Computed values

Formula, Symmetry, System, Method, Remark, Smallest-magnitude principal value of the ¹⁷O hyperfine tensor [MHz], Principal component of A(¹⁷O) with the second-largest magnitude [MHz], Oxygen-17 hyperfine interaction tensor eigenvalue farthest from zero [MHz], Core contribution to the ¹⁷O Fermi contact term [MHz]
o-hafnia, "Pca2_1, orthorhombic", "Hf-site Sc (ScHf), charge 0, spin 1/2, about C1 symmetry, nucleus: O with 1 Sc at 2.16 Å and 2 Hf at 2.24 to 2.25 Å, with the most spin", HSE06, "a lower, rearranged state exists; the electron may be partly the host's own", 74.9, 75.9, -293, 105
α-aluminum oxide, "R-3c, rhombohedral", "complex of O-site C and Al-site Y (CO–YAl), charge 0, spin 1, about C1 symmetry, nucleus: O with 3 Al at 1.83 to 2.02 Å and 1 Y at 2.26 Å, 2.69 Å from the atom with the most spin", HSE06, -, -8.10, -8.15, -21.4, 3.24